First-principles data

- Al (Fm-3m), Ge migration by the vacancy mechanism, path: the lowest for long-range travel, on Al's site, paired with a vacancy of Al: PBEsol (remark: this method missed its lab check) migration barrier at a hydrostatic volume change of -1.5% 0.674 eV, migration barrier at a hydrostatic volume change of +1.5% 0.623 eV, migration barrier at -2% biaxial strain in the (111) plane in the most favourable orientation 0.667 eV, migration barrier at +2% biaxial strain in the (111) plane in the most favourable orientation 0.589 eV, migration barrier at -1% strain under uniaxial stress along [100] in the most favourable orientation 0.637 eV, migration barrier at +1% strain under uniaxial stress along [100] in the most favourable orientation 0.611 eV
- N on O's site in amorphous Ga-Zn oxide (Ga:Zn = 2:1), at an O site originally bonded to Ga at 1.81 Å, Ga at 1.88 Å, Zn at 1.99 Å, Fermi level at the conduction band minimum, against ½N2 and ½O2: DD-PBE0 (remark: a learned potential made the glass; not checked against measurements, and a related check on crystals missed; one site in one model) formation energy (charge +1) 6.86 eV, formation energy (charge -1) 3.04 eV